Calculated properties

r2SCAN-L gives a neutral Ti vacancy in TiTaNbIr (space group F-43m) (32-atom host supercell, chemical potentials taken from the elemental phases) (remark: doubtful: it includes the strain energy of another functional's geometry) an energy of formation of 3.47 eV.
LDA gives a neutral C interstitial in Ca2ZnGa7 (space group P-4m2) (30-atom host supercell, chemical potentials taken from the elemental phases) (remark: doubtful: it includes the strain energy of another functional's geometry) an energy of formation of 2.75 eV.